Compound, System, Method, Remark, log10 of the uptake selectivity for Mo(110) over SiO2 (ratio of rates) at 250 °C, log10 of the uptake selectivity for Mo(110) over SiO2 (ratio of rates) at 400 °C, log10 of the uptake selectivity for Mo(110) over SiO2 (ratio of rates) at 550 °C
clean Mo(110) compared with amorphous SiO2 with an OH density of 4.1 nm⁻², "initial uptake of MoCl5 after the inhibitor diethyl disulfide (100 Pa; a full layer wherever it stays), precursor partial pressure 10 Pa", transition-state theory on optB88-vdW//r²SCAN+rVV10 (no better than guessing on published processes), "r2SCAN+rVV10 missed its lab check on sticking probabilities; first steps on ideal surfaces, not a film's selectivity; one patch of a glass that a learned potential made; the slab has a lower form; this approach missed its lab check on selectivity; uptake on Mo(110) is rough; uptake on SiO2 may be too low", 0.0, 0.4, 1.0